Crystal	Symmetry	Method	Result
rhenium(IV) oxide	#205	DFT (PBE)	largest atomic moment 0.98 μB; magnetisation 0.00 T; size of the spin polarisation at Fermi level 0.0 %; lead of parallel spins over the best other order -53 meV per magnetic atom
N2H8BeF4	#62	r2SCAN+rVV10	formation energy -1.50 eV per atom
Al4Fe5Mn	#83	DFT (PBEsol)	calculated band gap 0.00 eV
In2MgLiP3	#119	r2SCAN meta-GGA	net magnetic moment 0.00 μB per atom